First-principles data

DFT (PBEsol) predicts that CaCu5-type LaCo5 (space group P6/mmm) (-1% biaxial strain in the (0001) plane) has an εzz (z normal to the (0001) plane) of 0.872 %.
DFT (PBE) gives rhombohedral perovskite LaAlO3 (+1.6% biaxial strain in the (0001) plane) an εzz (z normal to the (0001) plane) of -0.685 %.
DFT (PBE) gives SnCSi6 (space group R3m) (+0.5% biaxial strain in the (0001) plane) an εzz (z normal to the (0001) plane) of -0.253 %.
DFT (PBEsol) predicts that CaCd2P2 (space group P-3m1) (+2% biaxial strain in the (0001) plane) has an εzz (z normal to the (0001) plane) of -1.369 %.
DFT (PBEsol) gives ilmenite NaSbO3 (space group R-3) (-1% biaxial strain in the (0001) plane) an εzz (z normal to the (0001) plane) of 0.616 %.
r2SCAN meta-GGA gives IrRhPt6 (space group P-6m2) (-1.2% biaxial strain in the (0001) plane) an εzz (z normal to the (0001) plane) of 1.207 %.
rev-vdW-DF2 gives MoVTe2Se2 (space group P3m1) (+1.5% biaxial strain in the (0001) plane) an εzz (z normal to the (0001) plane) of -0.905 %.
DFT (PBEsol) predicts that ordered ZnS0.625Se0.375 (space group P3m1) (+2% biaxial strain in the (0001) plane) has an εzz (z normal to the (0001) plane) of -1.242 %.
DFT (PBE) gives In5PAs2Sb2 (space group R3m) (-1.5% biaxial strain in the (0001) plane) an εzz (z normal to the (0001) plane) of 0.868 %.
PBE+D3(BJ) gives ordered W0.5Mo0.5STe (space group P3m1) (+1.5% biaxial strain in the (0001) plane) an εzz (z normal to the (0001) plane) of -0.554 %.
DFT (PBEsol) gives Mo7CrN8 (space group P3m1) (+2.4% biaxial strain in the (0001) plane) an εzz (z normal to the (0001) plane) of -1.586 %.
rev-vdW-DF2 gives Ge2As2Te5 (space group P-3m1) (-1.6% biaxial strain in the (0001) plane) an εzz (z normal to the (0001) plane) of 1.772 %.
DFT (PBE) gives Cd4Zn2S3Se3 (space group P3m1) (+0.75% biaxial strain in the (0001) plane) an εzz (z normal to the (0001) plane) of -0.548 %.
DFT (PBE) predicts that Ti4MoN5 (space group R-3m) (+2% biaxial strain in the (0001) plane) has an εzz (z normal to the (0001) plane) of -1.602 %.
DFT (PBE) gives ordered Mg0.6Zn0.4O (space group R-3m) (-3% biaxial strain in the (0001) plane) an εzz (z normal to the (0001) plane) of 1.567 %.
PBE+D3(BJ) predicts that ordered WS0.75Se1.25 (space group P3m1) (+1% biaxial strain in the (0001) plane) has an εzz (z normal to the (0001) plane) of -0.352 %.